Simulation summary

Compound & Symmetry & Case & Method & Remark & DOS near E$_F$ (about ±0.2 eV) [states/eV per atom] \\
\hline
CoPdSi$_2$ & P2$_1$ & - & PW91 & - & 0.420 \\
V2W3 & C2/m & (110) surface, 8.2 Å film & optB88-vdW & - & 0.923 \\
TiFe & Pm-3m & (110) surface, 6.2 Å film & PBEsol & doubtful & 1.097 \\
ordered Hg$_{0.5}$Mg$_{0.5}$S & - & (110)-cut slab, ~11 Å thick ({100} of the parent cubic lattice) & WC & doubtful & 0.159 \\